Simulation summary

According to DFT (r2SCAN), an O atom (neighbours Ga at 1.85 Å (which has 4 O), Zn at 1.91 Å (3 O), Ga at 1.92 Å (3 O); 3.11 Å from the defect) at an O vacancy holding two H (charge +1; as H2; the missing O was bonded to 1 Ga and 2 Zn; nearest metals Ga at 1.8 Å, Zn at 2.6 Å, Zn at 2.8 Å, In at 3.1 Å and Ga at 3.7 Å) in InGaZnO4 in a low-density amorphous state at 4.75 g/cm³ (remark: a learned potential made the glass; the structure isn't a minimum in HSE06; this form is never the stable one in HSE06) has a s-like net spin within the atom's PAW radius of 0.011 electrons and a p-orbital spin population in the atom's PAW sphere of 0.065 electrons.